## Ba4Sr(O2)5 [I4/m]
r2SCAN meta-GGA results
theoretical density: 5.49 g/cm^3
ΔE vs. competing phases: 9 meV/atom
E$_{coh}$: 4.64 eV/atom

## Cs$_{2}$Hf$_{9}$N$_{12}$ [P2$_{1}$/c]
r2SCAN+rVV10 results
theoretical density: 9.96 g/cm^3
ΔE vs. competing phases: 8 meV/atom
E$_{coh}$: 6.96 eV/atom
density of states at the Fermi energy: 0.16 per eV per atom

## LiAlF$_{4}$ [P2$_{1}$/c]
r2SCAN meta-GGA results
theoretical density: 3.15 g/cm^3
E$_{coh}$: 5.09 eV/atom

## LaZr2N4 [Fd-3m]
r2SCAN meta-GGA results
theoretical density: 5.85 g/cm^3
ΔE vs. competing phases: 191 meV/atom
E$_{coh}$: 6.43 eV/atom
density of states at the Fermi energy: 0.50 per eV per atom